{"formula": "gas-phase dissociative electron attachment e⁻ + BMe2(NCO) → BMe2 + NCO⁻", "xc": "B2GP-PLYP-D3(BJ)//ωB97X-D3(BJ)", "remark": "not checked against measurements", "thermochemical onset at 0 K [eV]": 2.34}
{"formula": "gas-phase dissociative electron attachment e⁻ + SnH2Me2 → SnH2Me⁻ + CH3", "xc": "B2GP-PLYP-D3(BJ)//ωB97X-D3(BJ)", "remark": "not checked against measurements", "thermochemical onset at 0 K [eV]": 1.22}
{"formula": "gas-phase dipolar dissociation e⁻ + Ru(C2H4)(CO) → Ru(CO)⁻ + C2H4⁺ + e⁻", "xc": "B2GP-PLYP-D3(BJ)//ωB97X-D3(BJ)", "remark": "not checked against measurements; a ground state's spin is unsure; spin-contaminated", "thermochemical onset at 0 K [eV]": 10.92}
{"formula": "dissociative attachment process e + SbH2(SiH3) → H⁻ + SbH(SiH3) in the gas phase", "xc": "r2SCAN-D4//ωB97X-D3(BJ)", "remark": "not checked against measurements", "thermochemical onset at 0 K [eV]": 2.02}
{"formula": "gas-phase dissociative electron attachment e⁻ + Ga(NHMe)3 → Ga(NHMe)2 + NHMe⁻", "xc": "r2SCAN-D4//ωB97X-D3(BJ)", "remark": "not checked against measurements", "thermochemical onset at 0 K [eV]": 2.93}
{"formula": "the gas-phase dissociative electron attachment e⁻ + CoF(OH) → Co(OH) + F⁻", "xc": "CCSD(T)//ωB97X-D3(BJ)", "remark": "not checked against measurements", "thermochemical onset at 0 K [eV]": 2.15}
{"formula": "gas-phase ion-pair formation e⁻ + GeMe3(vinyl) → GeMe2(vinyl)⁺ + CH3⁻ + e⁻", "xc": "B2GP-PLYP-D3(BJ)//ωB97X-D3(BJ)", "remark": "not checked against measurements", "thermochemical onset at 0 K [eV]": 9.55}
{"formula": "gas-phase ion-pair formation e⁻ + GeH2(iPr) → GeH(iPr)⁺ + H⁻ + e⁻", "xc": "r2SCAN-D4//ωB97X-D3(BJ)", "remark": "not checked against measurements", "thermochemical onset at 0 K [eV]": 9.65}
{"formula": "gas-phase DI channel e⁻ + ReO(OH) → 2e⁻ + Re(OH)⁺ + O", "xc": "r2SCAN-D4//ωB97X-D3(BJ)", "remark": "not checked against measurements", "thermochemical onset at 0 K [eV]": 14.64}
{"formula": "Ir(O)H + O⁺ + 2e⁻ channel in the electron ionization of gas-phase IrO2H", "xc": "ωB97M-V//ωB97X-D3(BJ)", "remark": "not checked against measurements", "thermochemical onset at 0 K [eV]": 19.45}
{"formula": "dissociative electron ionisation of isolated PH2(CF3) (products: PH2, CF3⁺, 2 e⁻)", "xc": "B2GP-PLYP-D3(BJ)//ωB97X-D3(BJ)", "remark": "not checked against measurements", "thermochemical onset at 0 K [eV]": 12.04}
{"formula": "gas-phase ion-pair formation e⁻ + Rh(CO)(CNMe) → Rh(CNMe)⁻ + CO⁺ + e⁻", "case": "CNMe: methyl isocyanide", "xc": "PBE0-D3(BJ)//ωB97X-D3(BJ)", "remark": "not checked against measurements", "thermochemical onset at 0 K [eV]": 15.18}
{"formula": "gas-phase dissociative electron attachment e⁻ + Ta(NtBu)Cl3 → TaCl3 + NtBu⁻", "xc": "PBE0-D3(BJ)//ωB97X-D3(BJ)", "remark": "not checked against measurements; a ground state's spin is unsure", "thermochemical onset at 0 K [eV]": 5.97}
{"formula": "Cl-loss channel forming TiCl2(NH3)⁻ in DEA to gaseous TiCl3(NH3)", "xc": "PBE0-D3(BJ)//ωB97X-D3(BJ)", "remark": "not checked against measurements; a ground state's spin is unsure", "thermochemical onset at 0 K [eV]": 3.95}
{"formula": "electron-induced dipolar dissociation of gaseous B(SH)3 into B(SH)2⁺ and SH⁻", "xc": "CCSD(T)//ωB97X-D3(BJ)", "remark": "not checked against measurements", "thermochemical onset at 0 K [eV]": 8.98}
{"formula": "electron-impact ion-pair formation from gas-phase VCl3(NCO) giving VCl2(NCO)⁺ and Cl⁻", "xc": "ωB97M-V//ωB97X-D3(BJ)", "remark": "not checked against measurements", "thermochemical onset at 0 K [eV]": 8.50}
{"formula": "gas-phase dissociative electron attachment e⁻ + GaMe2(iPr) → GaMe2 + iPr⁻", "xc": "B2GP-PLYP-D3(BJ)//ωB97X-D3(BJ)", "remark": "not checked against measurements", "thermochemical onset at 0 K [eV]": 3.15}
{"formula": "gas-phase dipolar dissociation e⁻ + TiCl4(NH3) → TiCl4⁻ + NH3⁺ + e⁻", "xc": "PBE0-D3(BJ)//ωB97X-D3(BJ)", "remark": "not checked against measurements", "thermochemical onset at 0 K [eV]": 7.85}
{"formula": "the gas-phase dissociative electron attachment e⁻ + GeF2(NH2) → GeF(NH2) + F⁻", "xc": "ωB97M-V//ωB97X-D3(BJ)", "remark": "not checked against measurements", "thermochemical onset at 0 K [eV]": -0.28}
{"formula": "electron-impact ion-pair formation from gas-phase PtOBr2 giving PtBr2⁺ and O⁻", "xc": "r2SCAN-D4//ωB97X-D3(BJ)", "remark": "not checked against measurements; a ground state's spin is unsure", "thermochemical onset at 0 K [eV]": 11.52}
{"formula": "gas-phase dissociative ionization e⁻ + EtCOOH → C2H5⁺ + HOCO + 2 e⁻", "case": "parent molecule: propionic acid", "xc": "ωB97M-V//ωB97X-D3(BJ)", "thermochemical onset at 0 K [eV]": 12.04}
{"formula": "e + CF3CF=CHF → CHFCFCF2 + F+ + 2e (dissociative ionization, gas phase)", "case": "parent molecule: (Z)-1,2,3,3,3-pentafluoropropene", "xc": "B2GP-PLYP-D3(BJ)//ωB97X-D3(BJ)", "remark": "this method's mean absolute error is over its lab check's limit", "thermochemical onset at 0 K [eV]": 22.36}
{"formula": "dissociative attachment process e + GeOI → O⁻ + GeI in the gas phase", "xc": "r2SCAN-D4//ωB97X-D3(BJ)", "remark": "not checked against measurements", "thermochemical onset at 0 K [eV]": 2.89}
{"formula": "gas-phase dissociative ionization e⁻ + ScMe → Sc⁺ + CH3 + 2 e⁻", "xc": "CCSD(T)//ωB97X-D3(BJ)", "remark": "not checked against measurements", "thermochemical onset at 0 K [eV]": 8.91}
{"formula": "the gas-phase ion-pair formation e⁻ + HfI(NMe2)3 → HfI(NMe2)2⁺ + NMe2⁻ + e⁻", "xc": "ωB97M-V//ωB97X-D3(BJ)", "remark": "not checked against measurements", "thermochemical onset at 0 K [eV]": 9.77}
{"formula": "electron-impact ion-pair formation from gas-phase AgCl(CO) giving Ag(CO)⁺ and Cl⁻", "xc": "ωB97M-V//ωB97X-D3(BJ)", "remark": "not checked against measurements", "thermochemical onset at 0 K [eV]": 7.00}
{"formula": "dissociative attachment process e + GaClI2 → Cl⁻ + GaI2 in the gas phase", "xc": "PBE0-D3(BJ)//ωB97X-D3(BJ)", "remark": "not checked against measurements", "thermochemical onset at 0 K [eV]": 0.39}
{"formula": "H-loss channel forming Rh(CO)2⁻ in DEA to gaseous RhH(CO)2", "xc": "CCSD(T)//ωB97X-D3(BJ)", "remark": "not checked against measurements", "thermochemical onset at 0 K [eV]": 0.76}
{"formula": "gas-phase DEA reaction e⁻ + AgH → Ag⁻ + H", "xc": "r2SCAN-D4//ωB97X-D3(BJ)", "remark": "not checked against measurements", "thermochemical onset at 0 K [eV]": 1.11}
{"formula": "gas-phase dissociative ionization e⁻ + Si(iPr)Cl3 → SiCl3⁺ + iPr + 2 e⁻", "xc": "B2GP-PLYP-D3(BJ)//ωB97X-D3(BJ)", "remark": "not checked against measurements", "thermochemical onset at 0 K [eV]": 11.52}
{"formula": "gas-phase dissociative ionization e⁻ + In(NHMe) → In⁺ + NHMe + 2 e⁻", "xc": "B2GP-PLYP-D3(BJ)//ωB97X-D3(BJ)", "remark": "not checked against measurements", "thermochemical onset at 0 K [eV]": 8.48}
{"formula": "dissociative attachment process e + Zn(SiCl3)Cl → Cl⁻ + Zn(SiCl3) in the gas phase", "xc": "B2GP-PLYP-D3(BJ)//ωB97X-D3(BJ)", "remark": "not checked against measurements", "thermochemical onset at 0 K [eV]": 0.90}